Simulation summary

PBE+D3(BJ) gives 2H-CuGaO2 (P63/mmc) an E − E(Cmmm, form 1) of -241.2 meV atom⁻¹.